r2SCAN+rVV10 run on hydroxylated α-cristobalite SiO₂(101) (single silanols, 4.9 OH/nm²), reaction B-O-H* + ZrCl4 → B-O-ZrCl3* + HCl (next cycle's ligand exchange; following O-H* + BCl3 → O-BCl2* + HCl and then O-BCl2* + H2O → O-BCl(OH)* + HCl and then O-BCl(OH)* + H2O → O-B(OH)2* + HCl; the grafted B is bonded to one O of the surface), 1.63 nm² cell finished: TS bond length of the new H-Cl bond = 1.42 Å, TS bond length of the new Zr-O bond = 2.10 Å, TS bond length of the scissile O-H bond = 1.43 Å, TS bond length of the scissile Zr-Cl bond = 2.73 Å, lower bound on the magnitude of the TS imaginary frequency = 428 cm-1
r2SCAN+rVV10 run on H-passivated Ge(100)-(2×1), each dimer atom bonded to one H, reaction Ge-H* + AlCl3 → Ge-AlCl2* + HCl (ligand exchange on a hydrogen-ended surface), 1.28 nm² cell (remark: other bonds change too) finished: d(H–Cl) at the TS (bond formed) = 1.64 Å, d(Al–Ge) at the TS (bond formed) = 2.49 Å, TS bond length of the Ge–H bond that is cleaved = 2.17 Å, TS bond length of the Al–Cl bond that is cleaved = 2.28 Å, lower bound on ν_imag at the transition state = 702 cm-1
r2SCAN+rVV10 run on H:Si₀.₅Ge₀.₅(100)-2×1 (two H per dimer, one on each atom), reaction Si-H* + SiCl4 → Si-SiCl3* + HCl (ligand exchange on a hydrogen-ended surface), 1.22 nm² cell (remark: one random arrangement of the alloy) finished: d(H–Cl) at the TS (bond formed) = 1.96 Å, R(Si-Si) in the transition-state geometry, new bond = 2.75 Å, TS bond length of the Si–H bond that is cleaved = 1.77 Å, TS bond length of the Si–Cl bond that is cleaved = 3.04 Å, lower bound on ν_imag at the transition state = 476 cm-1
r2SCAN+rVV10 run on (1̄11) surface of monoclinic ZrO₂, hydroxylated with 4.5 bridging OH per nm², reaction O-H* + Si2Cl6 → O-Si(SiCl3)Cl2* + HCl (first ligand exchange; SiCl3 = trichlorosilyl), 1.33 nm² cell (remark: the saddle covers only part of the step) finished: TS bond length of the new H-Cl bond = 1.66 Å, TS bond length of the new Si-O bond = 1.69 Å, TS bond length of the scissile O-H bond = 1.11 Å, TS bond length of the scissile Si-Cl bond = 2.99 Å